DFT results

Compound  Symmetry  Case  Method  Nearest-neighbor Ru-Al distance (charge state +2) [Å]  Nearest-neighbor Ru-Al distance (charge state +1) [Å]  Nearest-neighbor Ru-Al distance (charge state 0) [Å]
Al2SbAs  P-4m2  ruthenium at an interstitial site (Ru_i), chemically ordered alloy  HSE06 hybrid DFT  2.68  2.63  2.62